Calculated properties

BaV10O17 in C2/c | r2SCAN+U | average volume of barium atoms by Bader partitioning: 22.8 Å^3 | average volume of vanadium atoms by Bader partitioning: 7.7 Å^3 | average volume of oxygen atoms by Bader partitioning: 12.0 Å^3